Simulation summary

## orthorhombic CuSe, r2SCAN-relaxed structure, a < b < c
r2SCAN + Boltzmann transport with a constant mean free path results
remark: this method missed its lab check; a component's sign depends on the scattering that is assumed; so anisotropic that a polycrystal's value can lie far from the mean
low-field Hall coefficient R_0 for H ∥ a at T = 295 K: 1.37 ×10⁻¹⁰ m³/C
low-field ordinary Hall constant at 295 K for a field applied along the b direction (positive if hole-like): 7.90 ×10⁻¹⁰ m³/C
low-field ordinary Hall coeff. (295 K, B ∥ c, n-type negative): 7.67 ×10⁻¹⁰ m³/C
orientation-averaged normal Hall coefficient at 295 K (low field, negative for n-type conduction): 5.65 ×10⁻¹⁰ m³/C

## tetragonal LaNiAsO (space group P4/nmm, No. 129), geometry optimized at the r²SCAN level
LAK results
Sharvin conductance per unit area through the (001) plane: 0.0342 ×10¹⁵ S/m²
Sharvin conductance per unit area through the (100) plane: 0.564 ×10¹⁵ S/m²
Sharvin conductance per unit area through the (110) plane: 0.529 ×10¹⁵ S/m²
Sharvin conductance per unit area through the (101) plane: 0.506 ×10¹⁵ S/m²
Sharvin conductance per unit area through the (111) plane: 0.500 ×10¹⁵ S/m²

## Ru_4 cluster supported on a WS2 monolayer, non-reacted adsorption configuration
PBEsol results
remark: the same calculation in r2SCAN+rVV10 missed its lab check
energy of the heaped or upright form less the flat-lying form: -1.10 eV

## one Zr atom on free-standing monolayer 1H-WS2 with two S vacancies, one in each face and as close as they can be, where it lands
r2SCAN+rVV10 results
remark: this method missed its lab check
normal distance to the central plane of the 2D layer: 2.06 Å

## dissociative (e,2e) reaction of gas-phase FeF(CO)3 leading to neutral Fe(CO)3 and the F⁺ ion
r2SCAN-D4//ωB97X-D3(BJ) results
remark: not checked against measurements; a ground state's spin is unsure
thermodynamic threshold energy at 0 K: 21.71 eV

## the gas-phase reaction SiH(NMe2)3 → Si(NMe2)2 + HNMe2
transition-state theory on CCSD(T)//PBE0-D3(BJ) results
remark: not checked against measurements
log10[k∞(200 °C)/s⁻¹]: -19.3
log10[k∞(300 °C)/s⁻¹]: -13.6
log10[k∞(400 °C)/s⁻¹]: -9.5

## Σ5 (310)[001] symmetric tilt GB in CsCl-type NiAl with S on Ni sites, boundary loaded with 1.29 solute atoms per nm²
LAK + Landauer transport results
remark: the same calculation in r2SCAN missed its lab check on pure metals' clean boundaries; may not be converged
ΔRA relative to the clean boundary: 0.227 fΩ m²
RA: 0.822 fΩ m²
1 − T̄ (T̄ = mean electron transmission probability): 45.0 %
Landauer G/A: 0.5481 ×10¹⁵ S/m²

## hexagonal GaN (10-10) (space group P6_3mc, No. 186), wurtzite phase, slab thickness 19.3 Å, optimized in a 1×1 cell, interplanar distance 1.84 Å at the cut, each surface terminated by Ga and N, Ga site at a depth of 0.80 Å from the outermost atom
r²SCAN results
outward relaxation relative to the bulk-terminated position: 0.09 Å
displacement parallel to the surface from the ideal bulk site: 0.01 Å
net Bader charge: 1.64 e
closest Ga-N contact: 1.887 Å